First-principles data

substitutional H_O defect at the (010) 180° domain wall of Pca2_1 HfO₂, tetragonal mode preserved across the wall, polar layers in registry, charge state +1, defect at (0.25, 0.25, 0.25) in the nonpolar parent cell, 4-fold coordinated O site, one defect per 53 Å² of wall; LDA on r²SCAN+rVV10 geometries (remark: not checked against measurements; uncorrected for its images' field, which can attract the wall); domain-wall binding energy of the defect (positive = bound) 0.439 eV; absolute energy difference between the two domains 0.001 eV
substitutional Ti_Hf defect at the (100) 180° domain wall of Pca2_1 HfO₂, with the tetragonal pattern reversed and the polar layers in register, charge 0, defect at (0, 0, 0) of the non-polar parent's cell, one defect per 51 Å² of wall; r²SCAN+rVV10 (remark: not checked against measurements); domain-wall binding energy of the defect (positive = bound) 0.126 eV; absolute energy difference between the two domains 0.000 eV
N in place of O at the 180° domain wall on (010) in polar orthorhombic (Pca21) Hf0.5Zr0.5O2, with the tetragonal pattern reversed and the polar layers in register, which is locally Pbca, cations ordered in planes that alternate along c, charge -1, defect at (0.25, 0.25, 0.25) of the non-polar parent's cell, 4-fold O site, one defect per 53 Å² of wall; HSE06 on r²SCAN+rVV10 geometries (remark: not checked against measurements; uncorrected for its images' field, which can attract the wall); domain-wall binding energy of the defect (positive = bound) 0.023 eV; absolute energy difference between the two domains 0.008 eV
Er_Li at the 180° (112̄0) DW in R3c-LiNbO₃, Y wall, q = +2, defect at rhombohedral fractional coordinates (0.25, 0.25, 0.25) of the non-polar parent, wall area per defect 82 Å²; r²SCAN+rVV10 (remark: not checked against measurements; uncorrected for its images' field, which can attract the wall); domain-wall binding energy of the defect (positive = bound) 0.034 eV; absolute energy difference between the two domains 0.000 eV